First-principles data

According to scalar-relativistic ωB97M-V, the isolated neutral Ag–Ir diatomic system (lowest electronic state found, classical scattering, repulsive part of the potential, vs. center-of-mass energy) (remark: not checked against measurements) has a momentum-transfer cross section (at 100 eV) of 5.31 Å², a momentum-transfer cross section (at 300 eV) of 3.48 Å², a momentum-transfer cross section (at 1000 eV) of 2.05 Å² and a momentum-transfer cross section (at 3000 eV) of 1.17 Å².

According to scalar-relativistic LDA, the isolated neutral S–W diatomic system (lowest electronic state found, classical scattering, repulsive part of the potential, vs. center-of-mass energy) (remark: not checked against measurements) has a momentum-transfer cross section (at 100 eV) of 3.96 Å², a momentum-transfer cross section (at 300 eV) of 2.49 Å², a momentum-transfer cross section (at 1000 eV) of 1.32 Å² and a momentum-transfer cross section (at 3000 eV) of 0.681 Å².

At the scalar-relativistic PBE0 level, the isolated neutral P–Pb diatomic system (lowest electronic state found, classical scattering, repulsive part of the potential, vs. center-of-mass energy) (remark: not checked against measurements) shows a momentum-transfer cross section (at 100 eV) of 4.35 Å², a momentum-transfer cross section (at 300 eV) of 2.68 Å², a momentum-transfer cross section (at 1000 eV) of 1.44 Å² and a momentum-transfer cross section (at 3000 eV) of 0.726 Å².

According to scalar-relativistic ωB97M-V, the isolated neutral Na–Te diatomic system (lowest electronic state found, classical scattering, repulsive part of the potential, vs. center-of-mass energy) (remark: not checked against measurements; the basis may hold a barely bound electron too tightly) has a momentum-transfer cross section (at 3000 eV) of 0.515 Å².

According to scalar-relativistic r²SCAN, an isolated pair of neutral Mg and Sb atoms (lowest electronic state found, classical scattering by the repulsive part of the potential, by centre-of-mass energy) (remark: not checked against measurements) has a momentum-transfer cross section (at 100 eV) of 3.80 Å², a momentum-transfer cross section (at 300 eV) of 2.28 Å² and a momentum-transfer cross section (at 1000 eV) of 1.14 Å².

According to scalar-relativistic PBE0, an isolated pair of neutral Sc and Mn atoms (lowest electronic state found, classical scattering by the repulsive part of the potential, by centre-of-mass energy) (remark: not checked against measurements) has a momentum-transfer cross section (at 100 eV) of 2.88 Å², a momentum-transfer cross section (at 300 eV) of 1.78 Å², a momentum-transfer cross section (at 1000 eV) of 0.977 Å² and a momentum-transfer cross section (at 3000 eV) of 0.476 Å².

According to scalar-relativistic r²SCAN, an isolated pair of neutral Cr and Y atoms (lowest electronic state found, classical scattering by the repulsive part of the potential, by centre-of-mass energy) (remark: not checked against measurements) has a momentum-transfer cross section (at 100 eV) of 3.76 Å², a momentum-transfer cross section (at 300 eV) of 2.39 Å², a momentum-transfer cross section (at 1000 eV) of 1.32 Å² and a momentum-transfer cross section (at 3000 eV) of 0.662 Å².

At the scalar-relativistic r²SCAN level, an isolated pair of neutral Cs and Au atoms (lowest electronic state found, classical scattering by the repulsive part of the potential, by centre-of-mass energy) (remark: not checked against measurements) shows a momentum-transfer cross section (at 100 eV) of 5.88 Å², a momentum-transfer cross section (at 300 eV) of 3.92 Å², a momentum-transfer cross section (at 1000 eV) of 2.31 Å² and a momentum-transfer cross section (at 3000 eV) of 1.29 Å².

At the scalar-relativistic MP2 level, the isolated neutral Cl–Sc diatomic system (lowest electronic state found, classical scattering, repulsive part of the potential, vs. center-of-mass energy) (remark: not checked against measurements) shows a momentum-transfer cross section (at 100 eV) of 3.38 Å², a momentum-transfer cross section (at 300 eV) of 1.97 Å², a momentum-transfer cross section (at 1000 eV) of 0.910 Å² and a momentum-transfer cross section (at 3000 eV) of 0.399 Å².

According to scalar-relativistic r²SCAN, the isolated neutral Pb–Bi diatomic system (lowest electronic state found, classical scattering, repulsive part of the potential, vs. center-of-mass energy) (remark: not checked against measurements) has a momentum-transfer cross section (at 100 eV) of 6.45 Å², a momentum-transfer cross section (at 300 eV) of 4.33 Å², a momentum-transfer cross section (at 1000 eV) of 2.59 Å² and a momentum-transfer cross section (at 3000 eV) of 1.48 Å².

At the scalar-relativistic MP2 level, a single gas-phase pair of neutral Xe atoms (lowest electronic state found, classical scattering, repulsive part of the potential, vs. center-of-mass energy) (remark: the same calculation in r2SCAN missed its lab check on noble gases' repulsion below 80 eV) shows a momentum-transfer cross section (at 100 eV) of 7.05 Å² and a momentum-transfer cross section (at 300 eV) of 4.16 Å².

At the scalar-relativistic r²SCAN level, the isolated neutral Be–Ta diatomic system (lowest electronic state found, classical scattering, repulsive part of the potential, vs. center-of-mass energy) (remark: not checked against measurements) shows a momentum-transfer cross section (at 100 eV) of 2.34 Å², a momentum-transfer cross section (at 300 eV) of 1.32 Å², a momentum-transfer cross section (at 1000 eV) of 0.615 Å² and a momentum-transfer cross section (at 3000 eV) of 0.271 Å².

According to scalar-relativistic PBE0, the isolated neutral Fe–Tl diatomic system (lowest electronic state found, classical scattering, repulsive part of the potential, vs. center-of-mass energy) (remark: not checked against measurements) has a momentum-transfer cross section (at 100 eV) of 4.76 Å², a momentum-transfer cross section (at 300 eV) of 2.96 Å², a momentum-transfer cross section (at 1000 eV) of 1.64 Å² and a momentum-transfer cross section (at 3000 eV) of 0.909 Å².

At the scalar-relativistic MP2 level, an isolated pair of neutral Br and I atoms (lowest electronic state found, classical scattering by the repulsive part of the potential, by centre-of-mass energy) (remark: not checked against measurements) shows a momentum-transfer cross section (at 100 eV) of 5.33 Å² and a momentum-transfer cross section (at 300 eV) of 3.30 Å².

According to scalar-relativistic ωB97M-V, an isolated pair of neutral Pd and Sn atoms (lowest electronic state found, classical scattering by the repulsive part of the potential, by centre-of-mass energy) (remark: not checked against measurements) has a momentum-transfer cross section (at 100 eV) of 5.34 Å², a momentum-transfer cross section (at 300 eV) of 3.48 Å², a momentum-transfer cross section (at 1000 eV) of 1.94 Å² and a momentum-transfer cross section (at 3000 eV) of 1.06 Å².

According to scalar-relativistic LDA, the isolated neutral Mg–Tc diatomic system (lowest electronic state found, classical scattering, repulsive part of the potential, vs. center-of-mass energy) (remark: not checked against measurements) has a momentum-transfer cross section (at 100 eV) of 3.55 Å², a momentum-transfer cross section (at 300 eV) of 2.07 Å², a momentum-transfer cross section (at 1000 eV) of 1.01 Å² and a momentum-transfer cross section (at 3000 eV) of 0.479 Å².

At the scalar-relativistic PBE0 level, an isolated pair of neutral Kr and Mo atoms (lowest electronic state found, classical scattering by the repulsive part of the potential, by centre-of-mass energy) (remark: not checked against measurements) shows a momentum-transfer cross section (at 100 eV) of 4.90 Å², a momentum-transfer cross section (at 300 eV) of 3.04 Å², a momentum-transfer cross section (at 1000 eV) of 1.61 Å² and a momentum-transfer cross section (at 3000 eV) of 0.841 Å².

At the scalar-relativistic LDA level, the isolated neutral V–Nb diatomic system (lowest electronic state found, classical scattering, repulsive part of the potential, vs. center-of-mass energy) (remark: not checked against measurements) shows a momentum-transfer cross section (at 100 eV) of 3.52 Å², a momentum-transfer cross section (at 300 eV) of 2.33 Å², a momentum-transfer cross section (at 1000 eV) of 1.32 Å² and a momentum-transfer cross section (at 3000 eV) of 0.668 Å².

At the scalar-relativistic r²SCAN level, the isolated neutral Ni–Ru diatomic system (lowest electronic state found, classical scattering, repulsive part of the potential, vs. center-of-mass energy) (remark: not checked against measurements) shows a momentum-transfer cross section (at 100 eV) of 3.74 Å², a momentum-transfer cross section (at 300 eV) of 2.41 Å², a momentum-transfer cross section (at 1000 eV) of 1.38 Å² and a momentum-transfer cross section (at 3000 eV) of 0.752 Å².

At the scalar-relativistic ωB97M-V level, the isolated neutral Br–Te diatomic system (lowest electronic state found, classical scattering, repulsive part of the potential, vs. center-of-mass energy) (remark: not checked against measurements) shows a momentum-transfer cross section (at 100 eV) of 5.24 Å², a momentum-transfer cross section (at 300 eV) of 3.25 Å², a momentum-transfer cross section (at 1000 eV) of 1.79 Å² and a momentum-transfer cross section (at 3000 eV) of 0.934 Å².

According to scalar-relativistic CCSD(T), the isolated neutral Mn–Tl diatomic system (lowest electronic state found, classical scattering, repulsive part of the potential, vs. center-of-mass energy) (remark: not checked against measurements) has a momentum-transfer cross section (at 100 eV) of 4.87 Å² and a momentum-transfer cross section (at 300 eV) of 2.97 Å².

At the scalar-relativistic ωB97M-V level, the isolated neutral Ca–Br diatomic system (lowest electronic state found, classical scattering, repulsive part of the potential, vs. center-of-mass energy) (remark: not checked against measurements) shows a momentum-transfer cross section (at 100 eV) of 4.26 Å², a momentum-transfer cross section (at 300 eV) of 2.47 Å², a momentum-transfer cross section (at 1000 eV) of 1.19 Å² and a momentum-transfer cross section (at 3000 eV) of 0.578 Å².

At the scalar-relativistic MP2 level, the isolated neutral Ar–Y diatomic system (lowest electronic state found, classical scattering, repulsive part of the potential, vs. center-of-mass energy) (remark: not checked against measurements) shows a momentum-transfer cross section (at 100 eV) of 4.40 Å², a momentum-transfer cross section (at 300 eV) of 2.54 Å², a momentum-transfer cross section (at 1000 eV) of 1.23 Å² and a momentum-transfer cross section (at 3000 eV) of 0.585 Å².

According to scalar-relativistic PBE0, the isolated neutral Ca–Au diatomic system (lowest electronic state found, classical scattering, repulsive part of the potential, vs. center-of-mass energy) (remark: not checked against measurements) has a momentum-transfer cross section (at 100 eV) of 4.40 Å², a momentum-transfer cross section (at 300 eV) of 2.77 Å², a momentum-transfer cross section (at 1000 eV) of 1.54 Å² and a momentum-transfer cross section (at 3000 eV) of 0.812 Å².

At the scalar-relativistic r²SCAN level, an isolated pair of neutral O and K atoms (lowest electronic state found, classical scattering by the repulsive part of the potential, by centre-of-mass energy) (remark: not checked against measurements) shows a momentum-transfer cross section (at 100 eV) of 2.07 Å², a momentum-transfer cross section (at 300 eV) of 1.22 Å², a momentum-transfer cross section (at 1000 eV) of 0.546 Å² and a momentum-transfer cross section (at 3000 eV) of 0.216 Å².

At the scalar-relativistic LDA level, the isolated neutral Te–Os diatomic system (lowest electronic state found, classical scattering, repulsive part of the potential, vs. center-of-mass energy) (remark: not checked against measurements) shows a momentum-transfer cross section (at 100 eV) of 5.60 Å², a momentum-transfer cross section (at 300 eV) of 3.72 Å², a momentum-transfer cross section (at 1000 eV) of 2.15 Å² and a momentum-transfer cross section (at 3000 eV) of 1.21 Å².

At the scalar-relativistic LDA level, an isolated pair of neutral C and Ga atoms (lowest electronic state found, classical scattering by the repulsive part of the potential, by centre-of-mass energy) (remark: not checked against measurements) shows a momentum-transfer cross section (at 100 eV) of 2.08 Å², a momentum-transfer cross section (at 300 eV) of 1.15 Å², a momentum-transfer cross section (at 1000 eV) of 0.544 Å² and a momentum-transfer cross section (at 3000 eV) of 0.226 Å².

At the scalar-relativistic CCSD(T) level, the isolated neutral V–Ir diatomic system (lowest electronic state found, classical scattering, repulsive part of the potential, vs. center-of-mass energy) (remark: not checked against measurements) shows a momentum-transfer cross section (at 100 eV) of 3.97 Å², a momentum-transfer cross section (at 300 eV) of 2.64 Å², a momentum-transfer cross section (at 1000 eV) of 1.54 Å² and a momentum-transfer cross section (at 3000 eV) of 0.838 Å².

At the scalar-relativistic r²SCAN level, the isolated neutral He–La diatomic system (lowest electronic state found, classical scattering, repulsive part of the potential, vs. center-of-mass energy) (remark: not checked against measurements) shows a momentum-transfer cross section (at 100 eV) of 1.96 Å², a momentum-transfer cross section (at 300 eV) of 0.988 Å², a momentum-transfer cross section (at 1000 eV) of 0.393 Å² and a momentum-transfer cross section (at 3000 eV) of 0.148 Å².

At the scalar-relativistic LDA level, the isolated neutral Ru–Cd diatomic system (lowest electronic state found, classical scattering, repulsive part of the potential, vs. center-of-mass energy) (remark: not checked against measurements) shows a momentum-transfer cross section (at 100 eV) of 5.03 Å², a momentum-transfer cross section (at 300 eV) of 3.22 Å², a momentum-transfer cross section (at 1000 eV) of 1.84 Å² and a momentum-transfer cross section (at 3000 eV) of 1.01 Å².

At the scalar-relativistic PBE0 level, an isolated pair of neutral Ta and Bi atoms (lowest electronic state found, classical scattering by the repulsive part of the potential, by centre-of-mass energy) (remark: not checked against measurements) shows a momentum-transfer cross section (at 100 eV) of 6.08 Å², a momentum-transfer cross section (at 300 eV) of 3.95 Å², a momentum-transfer cross section (at 1000 eV) of 2.30 Å² and a momentum-transfer cross section (at 3000 eV) of 1.34 Å².

According to scalar-relativistic PBE0, an isolated pair of neutral N and Pb atoms (lowest electronic state found, classical scattering by the repulsive part of the potential, by centre-of-mass energy) (remark: not checked against measurements) has a momentum-transfer cross section (at 100 eV) of 3.19 Å², a momentum-transfer cross section (at 300 eV) of 1.90 Å², a momentum-transfer cross section (at 1000 eV) of 0.960 Å² and a momentum-transfer cross section (at 3000 eV) of 0.453 Å².